crystal  functional  remark  result
a-Nb$_{0.66}$Ta$_{0.13}$Zn$_{0.08}$Te$_{0.13}$O$_{2.31}$  r²SCAN+rVV10  a learned potential made the glass  mean Born charge of Nb 6.14 e; mean Born charge of O -2.44 e; mean Born charge of Ta 6.68 e; mean Born charge of Te 4.53 e; mean Born charge of Zn 2.44 e
amorphous Ge29Si24Te31Se16  r²SCAN+rVV10  a learned potential made the glass  specific heat capacity in the harmonic approximation at 100 K 0.199 J/g·K; specific heat capacity in the harmonic approximation at 150 K 0.241 J/g·K; specific heat capacity in the harmonic approximation at 200 K 0.265 J/g·K; specific heat capacity in the harmonic approximation at 250 K 0.279 J/g·K; specific heat capacity in the harmonic approximation at room temperature 0.288 J/g·K; specific heat capacity in the harmonic approximation at 400 K 0.297 J/g·K